Simulation summary

BiSbSe$_{3}$, freestanding sheet, +2.4% in-plane biaxial strain
functional: DFT-PBEsol
ionization energy: 5.90 eV

LiNbO3 (R3), R3 order with 43% unlike pairs
functional: DFT-PBE
remark: doubtful: it includes the strain energy of another functional's geometry
energy relative to the R3c order: 121.5 meV/atom

rhombohedral ScGaO$_{3}$ (R32), under biaxial strain of -2.4% in the (0001) plane
functional: SevenNet-l3i5 (machine-learned potential)
energy relative to the unstrained cell: 14.52 meV/atom
mean in-plane stress, positive in tension: -8.964 GPa

tetragonal SnCdO$_{2}$ (P4mm), with the lattice vectors of SnZnO$_{2}$
functional: PBE+D3(BJ)
lowest optical phonon at the zone centre (negative if imaginary): 109.8 cm⁻¹

hexagonal Ag$_{4}$CuAl$_{5}$ (P$\bar{6}$m2)
functional: EAM (force field)
remark: doubtful: it relaxed to a cell whose proportions differ from the given one's by over 8%
volume: 16.3 Å³/atom

monoclinic ordered Ba$_{0.5}$Sr$_{0.5}$TiO$_{3}$ (Pm), +2.4% (001) biaxial strain, out-of-plane dimension fixed
functional: DFT-PBE
energy relative to the unstrained cell: 11.20 meV/atom
mean in-plane stress, positive in tension: 5.658 GPa

monoclinic Ge$_{2}$SiN$_{4}$ (Cc), -1% uniaxial deformation along [010]
functional: DFT-PBEsol
mean electron effective mass: 0.31 m_e

AuTlO2 (P63/mmc)
functional: SevenNet-0 (machine-learned potential)
formation energy: -0.48 eV/atom

trigonal Re2S3Te (P3m1, #156)
functional: PBE+D3(BJ)
density of states within about 0.2 eV of the Fermi level: 0.725 states/eV per atom
spin polarisation near the Fermi level: 15.41 %
largest spin moment on one atom: 0.375 μB

PbO, sheet, +1% uniaxial strain along a shortest lattice vector
functional: rev-vdW-DF2
ionization energy: 4.75 eV

orthorhombic Ag$_{2}$CdSiSe$_{4}$ (Fmm2)
functional: MACE-MPA-0 (machine-learned potential)
energy relative to the I-4 order: 9.712 meV/atom

monoclinic ZnSiO$_{3}$ (C2/m), -2.4% (010) biaxial strain, out-of-plane dimension fixed
functional: DFT-PBE
remark: doubtful
energy relative to the unstrained cell: 16.54 meV/atom

tetragonal Ba$_{2}$HfO$_{4}$ (I4/mmm), -3% uniaxial deformation along [001]
functional: HSE06@PBE
theoretical band gap: 5.03 eV

monoclinic In$_{5}$AlP$_{6}$ (Cm), -1.5% uniaxial deformation along [001]
functional: DFT-r2SCAN
volume: 24.6 Å³/atom

HfZrO4 (Pmmn)
functional: DFT (LDA)
theoretical band gap: 4.09 eV

GeSi7C8 (R3m)
functional: GFN1-xTB (tight binding)
hole mass (harmonic mean over directions): 0.883 m_e

tetragonal Cs$_{2}$ZrF$_{4}$Br$_{2}$ (P4/mmm)
functional: DFT-PBE
lattice constant a: 4.518 Å
lattice constant c: 12.34 Å
density: 3.910 g/cm³
mean distance to the nearest neighbour: 2.630 Å
shortest distance from Zr to its first shell of neighbours: 1.982 Å
longest distance from Zr to its first shell of neighbours: 1.982 Å

trigonal ordered NbS$_{1.25}$Se$_{0.75}$ (P3m1), under biaxial strain of +2% in the (0001) plane
functional: r2SCAN+D3(BJ)
volume: 21.1 Å³/atom

Cs2LaYZn2Te6 (C2/m), +2% uniaxial strain along [001]
functional: DFT-HSE06
theoretical band gap: 2.29 eV

trigonal ordered In$_{0.75}$Ga$_{0.25}$N (P3m1), +1.5% (0001) biaxial strain, out-of-plane dimension fixed
functional: DFT-PBEsol
mean distance to the nearest neighbour: 2.092 Å
shortest distance from Ga to its first shell of neighbours: 1.941 Å
longest distance from Ga to its first shell of neighbours: 2.094 Å

monoclinic PtCo$_{3}$Ge$_{2}$Si$_{2}$ (Pm), -1% uniaxial deformation along [001]
functional: WC
theoretical band gap: 0.00 eV

orthorhombic TiNbSi$_{4}$ (F222), -2.25% (001) biaxial strain, out-of-plane dimension fixed
functional: DFT-PBEsol
density of states within about 0.2 eV of the Fermi level: 0.260 states/eV per atom
energy relative to the unstrained cell: 19.70 meV/atom
mean in-plane stress, positive in tension: -10.23 GPa

tetragonal MnFeCo$_{3}$Ni$_{3}$ (P4mm)
functional: PET-OMat-S (machine-learned potential)
shear modulus (Hill average): 79.47 GPa
Young's modulus (Hill average): 205.6 GPa
elastic constant C11: 220.8 GPa
elastic constant C12: 148.6 GPa
elastic constant C13: 134.0 GPa
elastic constant C33: 220.0 GPa

Al2NP (R3m), +1.2% biaxial strain in the (0001) plane
functional: vdW-DF-cx
volume: 15.6 Å³/atom